DFT results

crystal; symmetry; system; method; remark; result; lab value
Si–O bond-breaking reaction of water with Si(OH)₃-OSiH₃ (a cluster mimicking SiO₂) promoted by F⁻(aq); -; 3 additional explicit water molecules, 1 M etchant, associative mechanism; ωB97M-V/C-PCM//B3LYP-D4; this method missed its lab check; "Gibbs free energy of the reactant complex relative to the separated reactants at 25 °C 0.6 kJ/mol; ΔG‡(TS1) vs. separated reactants (Si–O formation + H transfer, 25 °C) 65.9 kJ/mol; relative Gibbs energy of the intermediate adduct (25 °C, separated reactants taken as zero) 47.5 kJ/mol; relative Gibbs energy of TS2 (Si-O cleavage and H transfer, 25 °C, separated reactants = 0) 64.5 kJ/mol; ΔG(separated reactants → product complex) at 25 °C 13.3 kJ/mol"; -
splitting of surface-bound MoCl into adsorbed molybdenum and chlorine atoms on Si-terminated tetragonal MoSi₂(112); -; -; harmonic transition-state theory on r2SCAN+rVV10//rev-vdW-DF2; the same calculation in rev-vdW-DF2 missed its lab check on barriers; "log10(k_f/s⁻¹) at 200 °C -0.2; log10(k_f/s⁻¹) at 300 °C 2.0; log10(k_f/s⁻¹) at 400 °C 3.5; lg(k_rev/s⁻¹) at 300 °C, site-normalised, unit coverages 7.8"; -
GeSi₃; P4̄m2; K_{Ge}, alloy with an ordered atomic arrangement; r2SCAN with HSE06 band edges; "a further charge may be stable; this method missed its lab check"; "q_max (stable charge states) 0.00 e; lowest stable charge state -1 e"; -
SiClF* on Si/Ti-terminated Ti₅Si₃(0001); -; -; RPBE//rev-vdW-DF2; "the same calculation in rev-vdW-DF2 missed its lab check; the program warned about an electronic state"; formation energy relative to HF(g), SiH₄(g), HCl(g) and H₂(g) -2.74 eV; -
stepped 4H-SiC(0001) surface with bilayer steps, H-terminated except at the reaction site; -; reaction H(g) + F* → HF(g) (abstraction by a radical) at a surface C atom at a step's edge, adjacent C-H group, surface supercell of 2.62 nm²; rev-vdW-DF2//r2SCAN+rVV10; "r2SCAN+rVV10 missed its lab check on barriers; a barrierless path may exist"; "activation energy from the adsorbed state 0.40 eV; E_TS − E(separated reactants) 0.33 eV; energy barrier of the reverse surface reaction, from adsorbed products 2.31 eV; overall energy barrier including desorption (largest rise from any state to a later one) 0.40 eV"; -
an In dangling bond (backed by two P and one O) near the interface of Al2O3 on In-terminated InP(001); -; 0.5 Å into the InP from interface 1, the upper cation-terminated (001) face of InP against Al2O3, total charge 0, reaction: In• + H2 → In-H + H; LC-ωPBE; "one path at one site in one model; the released atom ends up bonded, not free; not checked against measurements"; activation energy of the forward reaction 1.16 eV; -
dissociative ionization channel e⁻ + C₆F₁₂O → CF₃CFC(O)CF₂CF₃⁺ + CF₃ + 2e⁻ (gas phase, rearranged cation); -; parent molecule: perfluoro(2-methyl-3-pentanone); B2GP-PLYP-D3(BJ)//ωB97X-D3(BJ); this method's mean absolute error is over its lab check's limit; 0 K thermochemical threshold energy 13.01 eV; -
interstitial H in amorphous InGaZnO4 of low density (5.24 g/cm³); -; charge -1, with H bonded to In at 1.80 Å, and 2.61 Å from the nearest O; r²SCAN; "a learned potential made the glass; this method's wavenumbers just missed their lab check"; "maximum harmonic vibrational wavenumber of H 1544 cm^-1; net charge on H by Bader partitioning -0.43 e"; -
indium gallium oxide (amorphous, 1 In per 2 Ga); -; "O atom (neighbours Ga at 1.94 Å (which has 5 O), In at 2.04 Å (3 O), In at 2.29 Å (7 O); 4.13 Å from the defect) at an O vacancy (charge +1; the missing O was bonded to 1 In and 2 Ga; nearest metals Ga at 1.5 Å, Ga at 2.1 Å, In at 2.2 Å, Ga at 3.4 Å and Ga at 3.4 Å)"; HSE06 on r2SCAN geometries; "a learned potential made the glass; this form is never the stable one in HSE06"; "site-projected s spin magnetisation (PAW sphere) 0.002 electrons; p-electron spin moment of the atom within its PAW sphere 0.052 electrons"; -
BCl3 adsorbed on amorphous Al2O3 with 7.2 OH per nm²; -; coverage 0.90 per nm², intact; RPBE-D3//r2SCAN+rVV10; "not checked against measurements; one small patch, and a learned potential made the glass; the surface is metastable, as it has a lower form; a bond of the surface opens"; adsorption energy (negative if bound) -1.48 eV; -
neutral Cr atom interacting with a neutral Pt atom in vacuum; -; lowest electronic state found, positive when Pt carries the partial positive charge; scalar-relativistic r2SCAN; -; "μ at 0.7 Å separation -2.59 D; μ at 0.8 Å separation -2.34 D; μ at 0.9 Å separation -2.35 D; μ at 1 Å separation -2.39 D; μ at 1.1 Å separation -2.28 D; μ at 1.2 Å separation 0.58 D"; -
monoclinic ZrO2(010) between TiN(001) electrodes with 5.5 more O per nm²; -; "O atom (bonded to 1 Al at 1.85 Å and 3 Zr at 2.27 to 2.29 Å; bonded to the added Al; 4.4 Å into the monoclinic ZrO2(010) from the electrode's outer plane) at Al on Zr's site (3.4 Å into the monoclinic ZrO2(010) from the electrode's outer plane) in a stack"; LAK ΔSCF on r2SCAN geometries; "atoms' shifts narrowly missed their lab check; one small model of the interface; includes a wider rearrangement of the stack; atoms move off their sites"; O 1s BE shift vs. the same atom without the defect 0.64 eV; -
nickel silicide Ni₂Si; Pnma; C diffusing interstitially; r²SCAN; not checked against measurements; "activation energy for migration in the (100) plane neglecting zero-point energy 1.34 eV; energy barrier to diffusion parallel to the (100) plane including zero-point vibrational energy 1.30 eV"; -
gaseous Ir(MeCp)(CO); -; name: carbonyl(methylcyclopentadienyl)iridium; ωB97M-V//ωB97X-D3(BJ); "not checked against measurements; a ground state's spin is unsure"; "vertical ionisation energy (VIE) 6.96 eV; adiabatic ionization energy 6.69 eV; E(neutral) − E(anion) with both at the neutral equilibrium geometry 1.20 eV; AEA 1.48 eV"; -
180° domain wall on the (101̄0) plane in wurtzite ZnO; -; IDB* model of the zigzag inversion domain boundary, ε_11 = ε_22 = +4% (3 = polar axis); r2SCAN+rVV10; not checked against measurements; "domain wall energy per unit area 130.1 mJ/m²; Peierls barrier of the domain wall per unit area 113.8 mJ/m²; polarization change from one side of the DW to the other 133.6 μC/cm2"; -
alpha-CaF₂; -; V_{Ca}-Fᵢ associate, charge state -1; r²SCAN; such values missed their lab check, which had only other elements; "initial-state chemical shift of the Ca 2p binding energy with respect to the defect-free host, averaged over 2 atoms located 3.7 Å from the center of the defect -0.40 eV; initial-state chemical shift of the Ca 2p binding energy with respect to the defect-free host, averaged over 4 atoms located 3.8 Å from the center of the defect -0.62 eV"; -
hydrogen interstitial close to the amorphous Al₂O₃/amorphous SiO₂ interface; -; amorphous SiO₂ layer, 5.1 Å away from interface 1, bonded to 1 oxygen when the charge is +1 and to 1 silicon when it is -1; HSE06; "one site in one model; its depth differs with its charge; this method missed its lab check"; disproportionation energy U_eff for 2 D^q → D^(q+1) + D^(q−1), q = 0 -2.61 eV; -
the gas-phase reaction Al(CH3CH(CH2)CH3)2(iPr-amd) → Al(CH3CH(CH2)CH3)(iPr-amd)(CH3) + CH3CHCH2; -; iPr-amd: N,N'-diisopropylacetamidinate; transition-state theory on r2SCAN-D4//PBE0-D3(BJ) with Lindemann falloff; the same calculation in ωB97M-V missed its lab check on main-group rates; log10 of the first-order rate constant in s⁻¹ at 300 °C under 100 Pa of N₂ -7.0; -
NH₃* + Br* → NH₂* + HBr* on Mo(110); -; -; r2SCAN+rVV10//rev-vdW-DF2; not checked against measurements; Δ_rE for separately adsorbed species 1.87 eV; -
atomic hydrogen overlayer on the ruthenium (101̄5) surface; -; 1.35 nm² of surface per periodic cell; rev-vdW-DF2; -; "surface work function at 0.7 adsorbates/nm² 4.90 eV; average net Bader charge on each adsorbate at 0.7 nm^-2 -0.27 e; surface work function at 3.0 adsorbates/nm² 5.12 eV; average net Bader charge on each adsorbate at 3.0 nm^-2 -0.28 e; surface work function at 5.9 adsorbates/nm² 5.36 eV; average net Bader charge on each adsorbate at 5.9 nm^-2 -0.25 e"; -
InMe3 adsorbed on fluorinated rutile TiO2(110), with 5.2 terminal F and 5.2 bridging F per nm²; -; intact molecule, surface coverage 0.87 nm^-2; r2SCAN+rVV10; "not checked against measurements; partly dissociated, with a bond stretched by over 18%; the gap nearly closes, so it's sensitive to the cell and method; depends on the slab's thickness; the surface is metastable, as it has a lower form; at best metastable, as a reacted form is lower in r2SCAN+rVV10"; adsorption energy (negative if bound) -1.45 eV; -
gas-phase EI fragmentation MoF₄Cl + e⁻ → [MoF₃Cl]⁺ + F + 2e⁻; -; -; CCSD(T)//ωB97X-D3(BJ); "not checked against measurements; some of this molecule's thresholds have a large triples correction"; 0 K thermochemical threshold energy 13.21 eV; -
polar orthorhombic (Pca21) Hf0.5Zr0.5O2 with Sc on 6.25% of the cation sites, compensating vacancies on 1.56% of the O sites and uncompensated vacancies on 1.56% of the O sites; -; stress-free, one quasi-random Hf15Zr15Sc2O62 cell, uniform polarization reversal through the tetragonal structure; r²SCAN; not checked against measurements; "polarization switching barrier 42.4 meV per formula unit; end-point energy difference of the switching path (final minus initial) at fixed dopant arrangement 4.6 meV per formula unit; P_sp (half the switching charge along c) 47.6 μC/cm2"; -
an isolated pair of neutral C and Ta atoms; -; lowest electronic state found, classical scattering by the repulsive part of the potential, by centre-of-mass energy; scalar-relativistic Hartree-Fock; not checked against measurements; "σ_MT(E = 100 eV) 2.60 Å²; σ_MT(E = 300 eV) 1.57 Å²; σ_MT(E = 1000 eV) 0.782 Å²; σ_MT(E = 3000 eV) 0.366 Å²"; -
threefold-coordinated Si atom bonded to two Si and one O, close to the interface of HfO₂/SiO₂ on Si(001); -; 0.6 Å into the Si from interface 1, the upper (001) face of Si against SiO2, total charge 0, reaction: Si-H + H2O → Si-OH + H2; r2SCAN+rVV10 + transition-state theory with a kT/h prefactor; "one path at one site in one model; not checked against measurements"; "log10(k_forward [s⁻¹]), ZPE included, at 125 °C -28.1; log10(k_forward [s⁻¹]), ZPE included, at 400 °C -11.1"; -
neutral Pd atom interacting with a neutral Ta atom in vacuum; -; pair energy minus the sum of the isolated-atom energies, lowest state found; scalar-relativistic MP2; not checked against measurements; "V(r = 0.9 Å) 380.3 eV; V(r = 1 Å) 227.5 eV"; -
CaCu5-type Cu₅La; P6/mmm; -; r²SCAN; -; "unit-cell parameter a 5.154 Å; unit cell dimension c 4.0525 Å"; a = 5.17, c = 4.12 Å (Zn5Ca type)
hexagonal TiBaS₃; P6₃/mmc; r2SCAN lattice parameters and atomic positions; r2SCAN + Boltzmann transport with a constant mean free path; "this method missed its lab check; its Fermi surface is small, so slight doping could change this greatly; it has a gap, or nearly one, in some functional, so may be no metal; a component's sign depends on the scattering that is assumed; may not be converged; the bands' parts of the mean Hall coefficient nearly cancel, so unequal scattering could change even its sign"; "low-field ordinary Hall constant at 295 K for a field applied along the a direction (positive if hole-like) -84.7 ×10⁻¹⁰ m³/C; ordinary Hall coefficient R_0 in the low-field limit (T = 295 K, H ∥ c, negative for electrons) 128 ×10⁻¹⁰ m³/C; orientationally averaged weak-field ordinary Hall coefficient at 295 K -14.0 ×10⁻¹⁰ m³/C"; -
gas-phase dissociative electron attachment e⁻ + WMe5 → WMe4⁻ + CH3; -; -; ωB97M-V//ωB97X-D3(BJ); not checked against measurements; 0 K thermochemical threshold energy 1.55 eV; -
hydrogen interstitial near the interface between monoclinic HfO₂(001) and amorphous SiO₂; -; site in a-SiO₂ at 1.5 Å from interface no. 1, bound to 1 O in the +1 state and to 1 Hf plus 1 Si in the -1 state; TASK; "one site in one model; the same calculation in HSE06 missed its lab check"; defect level (+1/-1) measured from the valence band edge of monoclinic HfO₂ 3.58 eV; -
O dangling bond on an O with a single Hf neighbor near the interface of amorphous HfO₂ on single-layer MoS₂; -; depth in a-HfO₂ = 2.0 Å, relative to interface 1; HISS; "one site in one model; the same calculation in HSE06 missed its lab check"; (+1/-1) charge transition level above the VBM of monolayer MoS₂ 1.02 eV; -
the reaction SiI2N(C(CH3)(NCH(CH3)2))(CH(CH3)2)* → SiIN(C(CH3)(NCH(CH3)2))(CH(CH3)2)* + I* on Ni/Si-terminated NiSi(111); -; -; optB88-vdW//rev-vdW-DF2; "the same calculation in rev-vdW-DF2 missed its lab check; the saddle has no imaginary mode on a rigid slab; close to its periodic image, so may depend on the cell's size"; activation energy from the adsorbed reactant 0.08 eV; -